| crystal | theory | remark | ΔE_rxn (species adsorbed separately) [eV] |
|---|---|---|---|
| the reaction NH2* + O* → NH* + OH* on Mo(321) | rev-vdW-DF2 | not checked against measurements | 0.38 |